## a-SiCN:H with 39 at.% H (modeled as Si36N22C28H54), reaction Si-N + H2 → Si-H + H-N of one molecule with one Si-N bond, at one 1.77 Å bond picked for a low product, with the attacked Si bonded to 1 H, 1 N and 2 C, and the leaving N to 1 H and 2 Si at angles of 114° and 121° to the bond, in the product
r2SCAN+rVV10 results
remark: the glass is a bond-switching model
leaving-group distance d(Si–N_lg) at the attacked Si: 4.57 angstrom
separation between the Si under attack and the incoming molecule's attacking H: 1.49 angstrom
distance between the molecule's attacking and transferred hydrogen atoms: 4.04 angstrom
distance d(N–H) between the leaving and transferred atoms: 1.01 angstrom

## a-SiN:H with 20 at.% H (Si44N62H26 model), reaction Si-N + H2 → Si-H + H-N of one molecule with one Si-N bond, after reaction at a single typical 1.71 Å bond, target Si originally 4-fold coordinated by N, leaving N 3-fold by Si at 111° and 131° to the bond
r2SCAN+rVV10 results
remark: the glass is a bond-switching model; the attacked bond doesn't fully break
leaving-group distance d(Si–N_lg) at the attacked Si: 1.93 angstrom
separation between the Si under attack and the incoming molecule's attacking H: 1.50 angstrom
distance between the molecule's attacking and transferred hydrogen atoms: 2.26 angstrom
distance d(N–H) between the leaving and transferred atoms: 1.04 angstrom

## amorphous SiOCN with 11% H (modelled as Si40O40N18C10H14), reaction Si-N + HCl → Si-Cl + H-N of one molecule with one Si-N bond, at one 1.74 Å bond picked as typical, with the attacked Si bonded to 3 O and 1 N, and the leaving N to 1 H and 2 Si at angles of 107° and 139° to the bond, in the product
r2SCAN+rVV10 results
remark: the glass is a bond-switching model; the attacked bond doesn't fully break
leaving-group distance d(Si–N_lg) at the attacked Si: 2.02 angstrom
interatomic distance from the attacked Si center to the Cl of the reacting molecule: 2.24 angstrom
distance between the Cl of the molecule and the transferred H: 2.51 angstrom
distance d(N–H) between the leaving and transferred atoms: 1.04 angstrom

## amorphous Si4O5N2, reaction Si-N + H2O → Si-OH + H-N of one molecule with one Si-N bond, at one 1.76 Å bond picked as typical, with the attacked Si bonded to 3 O and 1 N, and the leaving N to 3 Si at angles of 111° and 119° to the bond, in the product
r2SCAN+rVV10 results
remark: a learned potential made the glass
leaving-group distance d(Si–N_lg) at the attacked Si: 3.55 angstrom
interatomic distance from the attacked Si center to the O of the reacting molecule: 1.61 angstrom
distance between the O of the molecule and the transferred H: 3.02 angstrom
distance d(N–H) between the leaving and transferred atoms: 1.02 angstrom

## amorphous SiBCN with 8% H (modelled as Si28B24N54C8H10), reaction Si-N + H2 → Si-H + H-N of one molecule with one Si-N bond, at one 1.77 Å bond picked as typical, with the attacked Si bonded to 4 N, and the leaving N to 1 B and 2 Si at angles of 110° and 130° to the bond, with the molecule beside it, before it reacts
r2SCAN+rVV10 results
remark: the glass is a bond-switching model
leaving-group distance d(Si–N_lg) at the attacked Si: 1.77 angstrom
separation between the Si under attack and the incoming molecule's attacking H: 4.95 angstrom
distance between the molecule's attacking and transferred hydrogen atoms: 0.75 angstrom
distance d(N–H) between the leaving and transferred atoms: 3.86 angstrom

## Si3N4 (amorphous), reaction Si-N + HCl → Si-Cl + H-N of one molecule with one Si-N bond, after reaction at one 1.74 Å bond chosen for a low-lying TS, a site with 4 N neighbors on the attacked Si and 3 Si on the leaving N, at 91° and 124° to the bond
r2SCAN+rVV10 results
remark: a learned potential made the glass; the molecule falls apart with no barrier; the attacked bond doesn't fully break
leaving-group distance d(Si–N_lg) at the attacked Si: 1.92 angstrom
interatomic distance from the attacked Si center to the Cl of the reacting molecule: 2.20 angstrom
distance between the Cl of the molecule and the transferred H: 2.24 angstrom
distance d(N–H) between the leaving and transferred atoms: 1.03 angstrom